DFT results

An atomically thin sheet of orthorhombic antimony(III) selenide (1L) was studied in r2SCAN+D4, where its electron affinity (EA) equals 4.33 eV. Measurements on Sb2Se3 (Pnma) find an electron affinity of 4.15 eV. Hf3Te2 [I4/mmm] was studied in r2SCAN+rVV10, where its density of states within about 0.4 eV of the Fermi energy equals 0.515 states/eV per atom. Within HSE06, Ga at the Sn position (Ga_Sn) in TiSn2O4 [P4_2/mbc, no. 135] (substituted fraction x = 1/8) is found to have an a of 8.484 Å, a lattice parameter c of 5.915 Å, an avg. dopant–NN distance (3 neighbors) of 1.908 Å and a per-atom volume change ΔV/V0 of -1.322 %. Within r2SCAN, Ga at the B position (Ga_B) (site 1 of 2) in Al3InB2As6 [P1, no. 1] (substituted fraction x = 1/8) is found to have a ΔE_sub of -2.39 eV. InAgTi [P6_3/mmc, no. 194] was studied in HSE12s, where its density of states within about 0.2 eV of the Fermi energy equals 0.571 states/eV per atom. A neutral Zn-on-Cd antisite (Zn_Cd) (next to 4 S) in Zn3CdS3Se [P3m1, no. 156] (vs. pure elements, 48 atoms/cell) was studied in HSE06 (remark: doubtful: it includes the strain energy of another functional's geometry), where its formation energy equals -0.58 eV. Within MACE-MPA-0 (machine-learned potential), a neutral Hf vacancy (site 1 of 2) in a sheet of Hf3PtS8 (36-atom cell, from the pure elements) is found to have a formation energy of 6.59 eV. The (100) surface of ScGeO [P4/nmm] (3.7 Å film) was studied in r2SCAN (remark: doubtful), where its density of states within about 0.2 eV of the Fermi energy equals 0.464 states/eV per atom. Within r2SCAN, Mg2Cu4SiGeS6Se2 [Cm] is found to have an E_form of -0.75 eV/atom. Within r2SCAN, Co at the Ni position (Co_Ni) in wolframite-type nickel(II) molybdate (substituted fraction x = 1/4) (remark: not the ground state) is found to have an a of 4.581 Å, a b of 5.670 Å, a lattice parameter c of 4.866 Å, an avg. dopant–NN distance (6 neighbors) of 2.052 Å and a per-atom volume change ΔV/V0 of 0.426 %. Within HSE06, a neutral S interstitial in In2Ga3P3S3 [Pm] (33-atom cell) is found to have a calculated widest DOS gap near the Fermi level EF of 2.186 eV and a calculated E_gap (HOMO-LUMO) of 2.186 eV. Within r2SCAN, a neutral P vacancy defect (Vac_P) (site 2 of 3) in Al2Ga6P3As5 [Pm, no. 6] (32-atom simulation cell) is found to have an average outward displacement of the defect's nearest neighbors of -0.126 Å and a displacement d_max of the most displaced host atom of 0.562 Å. Within r2SCAN, the (100) face of europium hydride bromide [P4/nmm, no. 129] (slab thickness = 10.1 Å) is found to have an electron affinity (EA) of 1.76 eV. Within r2SCAN, the (010) face of SnNiCuAg [Ama2, no. 40] (slab thickness = 4.5 Å) is found to have a calculated E_gap of 0.00 eV. The (11-20) face of AlCuW [P3_112, no. 151] (slab thickness = 8.8 Å) was studied in PBEsol, where its electron work function equals 4.49 eV. Ag at the Au position (Ag_Au) in Au2Y7Te2 [Imm2, no. 44] (substituted fraction x = 1/6) was studied in SCAN+rVV10, where its density of states within about 0.4 eV of the Fermi energy equals 0.857 states/eV per atom. The (110) face of SnRhRuY [F-43m, no. 216] (slab thickness = 9.2 Å) was studied in HSE06, where its density of states within about 0.2 eV of the Fermi energy equals 0.330 states/eV per atom. Within evGW@r2SCAN, As at the S position (As_S) in SiSSe [C2/m, no. 12] (As doping level: 10%) is found to have a calculated widest DOS gap near the Fermi level EF of 2.724 eV and a calculated E_gap (HOMO-LUMO) of 2.724 eV. As at the O position (As_O) (site 2 of 2) in Ag4TeO4S [P2_13, no. 198] (substituted fraction x = 1/16) was studied in PBEsol, where its ΔE_sub equals 3.30 eV. Within PBEsol, the (100) face of CuPd2Fe [I4/mmm, no. 139] (slab thickness = 3.9 Å) is found to have a specific surface energy of 2.02 J/m^2. Within r2SCAN+rVV10, a neutral W vacancy defect (Vac_W) (site 2 of 3) in W3TaS2Se6 [Pmm2, no. 25] (24-atom simulation cell) is found to have an average outward displacement of the defect's nearest neighbors of 0.074 Å and a displacement d_max of the most displaced host atom of 0.111 Å. The (010) surface of TiSiO4 [Cmmm] (12.6 Å film) was studied in HSE06, where its ionization energy equals 8.77 eV. Within AM05, a neutral O interstitial in HfCo6As4 [P-6m2] (33-atom cell) is found to have a density of states within about 0.4 eV of the Fermi energy of 0.724 states/eV per atom. A neutral Ag vacancy defect (Vac_Ag) (site 1 of 2) in β-silver tetraiodomercurate(II) (vs. pure elements, 35 atoms/cell) was studied in LDA (remark: doubtful: it includes the strain energy of another functional's geometry), where its formation energy equals 0.80 eV.